First-principles data

optB88-vdW gives 4Hc-TaSe2 in P63mc a DOS within ~0.4 eV of EF of 0.675 states/eV per atom.

HISS gives Ca6NiAs2(10-10) surface in P-62m (film thickness 20.4 Å) a vacuum work function of 2.47 eV.

rev-vdW-DF2 predicts that PdNb2Te6 in C2/m (remark: doubtful: it includes the strain energy of another functional's geometry) has a ΔEf of -0.34 eV per atom.

DFT (PBEsol) predicts that a (001) slab of NiAu (around 14 angstroms thick, outermost gold swapped out for copper) has a DOS within ~0.2 eV of EF of 0.972 states/eV per atom, a spin polarization around the Fermi energy of -53.25 % and a maximum spin magnetic moment on a single atom of 0.445 Bohr magnetons.

r²SCAN+D3(BJ) gives Si substituting for Ga (site 2 of 2) in Ga3Al2B3P8 in P222 (1 in 6) a calculated max. energy gap near EF of 0.962 eV and a calculated occupied-unoccupied gap of 0.000 eV.

r2SCAN meta-GGA gives a neutral missing strontium atom in SrAl2As2 in R-3m (35-atom simulation cell) an average outward displacement of the defect's nearest neighbors of 0.028 Å and a maximum host-atom displacement of 0.080 Å.

DFT-LDA predicts that a neutral missing cadmium atom (next to 4 Se) in Cd2HgSeTe2 in P3m1 (36-atom simulation cell) (remark: doubtful: the moment doesn't fit the electron count, so bands are partly filled on this k-mesh) has a total spin moment ms of the cell of 1.003 Bohr magnetons and a maximum spin magnetic moment on a single atom of 0.152 Bohr magnetons.

DFT (PBEsol) predicts that terbium oxytelluride(1 0 1) surface in I4/mmm (film thickness 7.4 Å) has a specific surface energy of 0.91 J/m².

HSE06 hybrid DFT predicts that Pd5Ni(1 0 1) surface in P4/mmm (film thickness 10.6 Å) has a calculated energy band gap of 0.00 eV.

DFT (PBEsol) predicts that a selenium-for-sulfur substitution (site 2 of 2) in Cu2HgSnS3Te in Cm (1 of 12 replaced) has a substitutional energy of 0.11 eV.

GAM gives a neutral missing hafnium atom (site 1 of 2) in ScIn2Hf4N7 in C2/m (supercell size: 28 atoms, reference: pure elements) (remark: doubtful: it includes the strain energy of another functional's geometry) an E_form of 1.19 eV.

PET-MAD-S 1.6 (machine-learned potential) predicts that MgCuP in P63mc has an average volume per atom of 14.7 Å^3/atom.

r2SCAN meta-GGA predicts that a tin-for-gallium substitution (13-fold site) in YRuCo2Ga4 in R-3m (1 of 16 replaced) has a lattice constant a of 4.073 Å, a c-axis length of 25.95 Å, an average nearest-neighbor distance at the 13-coordinate dopant site of 2.768 Å and an atomic volume change ΔΩ/Ω0 of 1.440 %.

HSE06 hybrid DFT predicts that Mg2Cd2HgS5(0 1 0) surface in Cm (film thickness 6.1 Å) has a calculated energy band gap of 3.01 eV.

HSE06 hybrid DFT predicts that VNiSi(1 0 0) surface in Pnma (film thickness 11.8 Å) (remark: doubtful: it includes the strain energy of another functional's geometry) has a specific surface energy of 3.18 J/m².

HISS gives Rh2NiAl4 in R-3m a calculated energy band gap of 0.00 eV.

GAM gives LaIrZn(11-20) surface in P-6m2 (film thickness 4.3 Å) (remark: doubtful) a DOS within ~0.2 eV of EF of 0.491 states/eV per atom.

r2SCAN meta-GGA gives RuTlF6(11-20) surface in R-3m (film thickness 15.5 Å) a specific surface energy of 0.10 J/m².

DFT-LDA predicts that an isolated sheet of Sb4SSeTe4 has a calculated max. energy gap near EF of 0.803 eV and a calculated occupied-unoccupied gap of 0.803 eV.

r²SCAN+D3(BJ) gives a neutral Zn vacancy (site 5 of 6) in CdZn3S3Se in P3m1 (48-atom cell) (remark: doubtful: the moment doesn't fit the electron count, so bands are partly filled on this k-mesh) a total spin moment ms of the cell of 0.970 Bohr magnetons and a maximum spin magnetic moment on a single atom of 0.290 Bohr magnetons.

r²SCAN+SOC gives a sodium-for-barium substitution (site 2 of 2) in nine-layer rhombohedral barium ruthenate (1 of 6 replaced) (remark: doubtful: it includes the strain energy of another functional's geometry) a substitutional energy of 3.74 eV.

DFT-LDA predicts that Ca5Al4 in C2/m has a DOS within ~0.4 eV of EF of 0.758 states/eV per atom.

N12 gives ScZrTi2P2(1 0 0) surface in I4mm (film thickness 5.5 Å) (remark: doubtful: it includes the strain energy of another functional's geometry) a specific surface energy of 2.13 J/m².

vdW-DF-cx gives a neutral missing strontium atom in SrAuZn2Sn in I4mm (25-atom simulation cell) a DOS within ~0.4 eV of EF of 0.411 states/eV per atom.